First-principles data

Ag2Zn (space group C2/m) was studied in r²SCAN, where its nearest neighbours (Zn–Zn) equals 2.63 Å and its nearest neighbours (Ag–Zn) equals 2.71 Å. tetragonal AgPdInF6 (space group P4_2nm, #102) was studied in HSE06, where its theoretical least direct gap equals 2.95 eV.